crystal & functional & calculated widest gap near the Fermi level [eV] & calculated gap between filled and empty levels [eV] \\
\hline
thortveitite (scandium pyrosilicate) & HSE06 & 6.388 & 6.388 \\